First-principles data

* BPO4 (P1): MS2 (remark: doubtful: it includes the strain energy of another functional's geometry) energy difference ΔE with respect to the P3121 ordered configuration 100.3 meV per atom